Computed values

| formula | functional | computed least direct gap [eV] |
|---|---|---|
| cubic spinel zinc thioaluminate | HSE | 3.46 |